Computed values

Q: What does r2SCAN+rVV10 give for the (103) surface plane of VKCl$_{6}$ (I$\bar{4}$) (remark: may be polar)?
A: The surface energy is 0.2 J/m².

Task: estimate the r2SCAN meta-GGA result for the (21$\bar{1}$) surface plane of SnTh$_{3}$O$_{8}$ (P2/c).
Answer: surface energy 1.0 J/m²

Q: What does r2SCAN meta-GGA give for Ba2LaAuO4(O2) (Pc)?
A: The volume is 17 Å³ per atom.

Q: What does r2SCAN+DMFT at 600 K, paramagnetic, with an assumed rate for phonons give for Rh$_{2}$LaSrO$_{6}$ (Pmn2$_{1}$) (double counting: following, bands: r2scan, kelvin: 600) (remark: with mostly assumed scattering)?
A: The resistivity at 600 K by DMFT is 375 μΩ cm and the Seebeck coefficient at 600 K by DMFT is 84 μV/K.

Task: estimate the HSE06 hybrid DFT result for Cs2BiTe2I (P-3m1).
Answer: calculated least direct gap 1.81 eV and calculated band gap with spin-orbit coupling 0.84 eV

Q: What does r2SCAN+U give for TiNi$_{3}$Li$_{2}$O$_{8}$ (P2$_{1}$2$_{1}$2$_{1}$)?
A: The shear modulus is 63 GPa and the Young's modulus is 163 GPa.

Q: What does r2SCAN meta-GGA give for Ba$_{2}$GeP$_{4}$ (I$\bar{4}$2d)?
A: The bulk modulus is 49 GPa.

Q: What does GGA-PBEsol give for Ga$_{9}$ZnNb$_{4}$ (Cmmm)?
A: The volume is 17 Å³ per atom.

Q: What does r2SCAN+U give for Ni$_{2}$Tl$_{2}$O$_{7}$ (Imma)?
A: The share of the heat-carrying phonons' scattering that is by four-phonon collisions at 300 K by the Boltzmann equation in r2SCAN+U is 23.3 %.

Task: estimate the r2SCAN meta-GGA result for NiCoMgLiGe$_{2}$ (P4mm).
Answer: density 5.41 g/cm³, energy above competing phases 28 meV/atom, cohesive energy 3.67 eV/atom and states at Fermi level 0.48 per eV per atom

Task: estimate the r2SCAN meta-GGA result for Cr$_{3}$VSiB$_{4}$ (Imm2) (spin-orbit: if heavy).
Answer: resistivity at 300 K of a square wire 8 nm wide in r2SCAN, with any correction for spin-orbit coupling 33.3 μΩ cm

Task: estimate the Boltzmann equation in the hybrid HSE06 result for TiGeO$_{4}$ (I4$_{1}$md).
Answer: share of the lattice thermal conductivity that is tunnelling between modes at 300 K by the Boltzmann equation in HSE06 11.30 %, ratio of the best direction's lattice thermal conductivity to the worst's at 300 K by the Boltzmann equation in HSE06 1.05, lattice thermal conductivity in its worst direction at 300 K by the Boltzmann equation in HSE06 8.28 W/(m K), mean width of the phonons, as a share of their frequency, at 300 K by the Boltzmann equation in HSE06 3.53 % and mean lattice thermal conductivity in HSE06 at 300 K 8.5 W/(m K)

Task: estimate the r2SCAN+U, with HSE06's ε∞ result for TiNiLa$_{2}$O$_{6}$ (P$\bar{1}$).
Answer: highest vibration at Γ, with the longitudinal shift 737 cm⁻¹

Task: estimate the r2SCAN, from the Fermi surface result for Ga$_{3}$Cu$_{3}$Mo (R$\bar{3}$m).
Answer: mean plasma frequency 2.36 eV

Q: What does r2SCAN meta-GGA give for Ruddlesden-Popper SnBa$_{2}$O$_{4}$ (I4/mmm)?
A: The density is 6.60 g/cm³, the energy above competing phases is -30 meV/atom and the cohesive energy is 5.28 eV/atom.
Measurements on SnBa2O4 (I4/mmm) find a density of 6.4 g/cm³ (nanostructure, experimental, nanocrystalline powder, hydrostatic in toluene).

Task: estimate the HSE06, on the structure from r2SCAN+U result for VFe$_{2}$O$_{5}$ (C2/c).
Answer: electronic permittivity 6.28

Q: What does r2SCAN meta-GGA give for VTiC (I$\bar{4}$2d)?
A: The volume is 12 Å³ per atom.

Q: What does r2SCAN meta-GGA give for gamma-Y$_{2}$Si$_{2}$O$_{7}$?
A: The density is 4.05 g/cm³, the energy above competing phases is -22 meV/atom and the cohesive energy is 6.91 eV/atom.
Experiment gives Y2Si2O7 (P21/c) a density of 4.04 g/cm³ (γ, theoretical (X-ray) density).

Q: What does G0W0@r2SCAN give for wurtzite AlN (P6$_{3}$mc)?
A: The calculated least direct gap by G0W0 with spin-orbit coupling is 6.37 eV and the calculated excess of the least direct gap over the band gap by G0W0 with spin-orbit coupling is 0.00 eV.

Q: What does r2SCAN+rVV10 give for HgBeTe2 (I-42d)?
A: The density is 6.94 g/cm³, the energy above competing phases is 13 meV/atom and the cohesive energy is 2.69 eV/atom.

Task: estimate the r2SCAN meta-GGA result for U2V2C3 (C2/m).
Answer: calculated band gap 0.0 eV

Q: What does revTPSS give for VTa$_{2}$Si$_{6}$ (C222)?
A: The magnetic moment is 0.0 μB per atom.

Task: estimate the r2SCAN meta-GGA result for PbRu2O6 (P-31m).
Answer: shear modulus 46 GPa and Young's modulus 119 GPa

Q: What does AMSET (on r2SCAN's bands) give for ZrBaO$_{3}$ (I4/mcm) (wavelength: 193, thickness: 2000, diameter: 80, bias: 5, gap: HSE06, bands: semilocal)?
A: The mobility of electrons in the photodiode is 44.9 cm²/(V s) and the mobility of holes in the photodiode is 6.9 cm²/(V s).